r2SCAN meta-GGA predicts that a free-standing 0.61 nm diameter [100] nanowire of TaN (Fm-3m) (12 atoms per repeat, as Ta6N6) (remark: this method missed its lab check on elements' work functions; partly reconstructed from the ideal cut) has a Φ of 3.30 eV. rev-vdW-DF2 predicts that NH* on Al/Cu-terminated θ-CuAl2(101) (A = 1.41 nm²) (remark: lies above a mixture of thinner and denser layers in rev-vdW-DF2) has a work function Φ at 2.1 nm⁻² of 4.29 eV and a q_Bader per adsorbate (average, 2.1 nm⁻²) of -1.61 e. RPBE//r²SCAN+rVV10 predicts that initially bare Rh(111), after adsorbing 4.0 Br per nm² (0.75 nm² cell) (remark: r2SCAN+rVV10 missed its lab check on level shifts; r2SCAN+rVV10's magnetism here may be an artefact) has an electron work function of 4.57 eV and a ΔΦ relative to the unmodified surface of -0.42 eV. r²SCAN on rescaled PBEsol geometries predicts that a freestanding (111) thin film (t = 0.68 nm) of Pt (Fm-3m) (3 layers of atoms, upper face decorated with ordered nitrogen adatoms at an areal density of 7.5 nm⁻²) (remark: this method missed its lab check on elements' work functions) has an average work function of the top and bottom surfaces of 6.15 eV. rev-vdW-DF2//r²SCAN+rVV10 predicts that initially bare Nb(110), after adsorbing 3.3 I per nm² (0.92 nm² cell) (remark: r2SCAN+rVV10 missed its lab check on level shifts) has an electron work function of 4.11 eV and a ΔΦ relative to the unmodified surface of -0.61 eV. RPBE on rescaled r²SCAN geometries gives a free-standing 0.99 nm diameter [010] nanowire of PdSi (Pnma) (18 atoms per repeat, as Pd9Si9) (remark: this method missed its lab check on elements' work functions) a Φ of 4.45 eV. RPBE on rescaled PBEsol geometries predicts that a suspended 0.61 nm diameter [110]-oriented nanowire of Ni (Fm-3m) (7-atom repeat unit) (remark: this method missed its lab check on elements' work functions) has a Φ of 4.42 eV. r²SCAN+rVV10 predicts that Ir(111)-(2×2)-O (0.25 ML O in fcc hollows) with 23.6 F per nm² adsorbed (cell area 1.02 nm²) (remark: a rebuilt layer, which a real surface needn't reach; this method missed its lab check on level shifts) has an electron work function of 8.29 eV and a ΔΦ relative to the unmodified surface of 2.53 eV.